r2SCAN gives Ca$_{2}$Hf$_{3}$O$_{8}$ (C2/m) (at T = 600 K) a phonon thermal conductivity of 3.5 W/m-K, a monoisotopic lattice thermal conductivity of 3.5 W/m-K, a lattice thermal conductivity including grain-boundary scattering (100 nm grains) of 2.6 W/m-K, a lattice thermal diffusivity of 1.3 mm²/s, a constant-volume heat capacity of 2.75 MJ/(m³ K) and a heat-capacity-weighted anharmonic phonon linewidth as a percentage of frequency of 4.1.